Calculated properties

At the hybrid DFT (HSE06) level, an O vacancy near the interface of SiO2 on Si(110) (5.5 Å into the amorphous SiO2 from interface 2, at a site bonded to 2 Si) (remark: one site in one model; one charge is only metastable; not converged with the cell's size; this method missed its lab check) shows an ε(+2/+1) − E_VBM, Si of -0.27 eV, an EC − Et (+2/+1, Si) of 1.40 eV, a +2/+1 trap level above the valence band edge of amorphous SiO2 of 3.32 eV, an energy from the +2/+1 transition level up to the amorphous SiO2 CBM of 4.15 eV, an ε(+2/0) − E_VBM, Si of -0.85 eV and an EC − Et (+2/0, Si) of 1.98 eV.